Simulation summary

According to r2SCAN+rVV10, a surface Si atom (bonded to 3 Si, and to Cl of the adsorbate; 2.7 Å below the adsorbate-free surface's top heavy atom) beside reacted ClF3 (split into Cl (on Si), 2 × F (on Si) and Cl2FSi (with Cl2Si from the slab, with no bond to the surface)) on Si(111):Cl with a single Cl on every topmost Si atom (coverage = 0.87/nm2) (remark: other products may be lower) has a minimum Si–Si bond length of 2.33 angstrom, a length of the longest silicon–silicon bond of 2.41 angstrom and a Si(surface)-Cl(adsorbate) bond distance of 2.11 angstrom.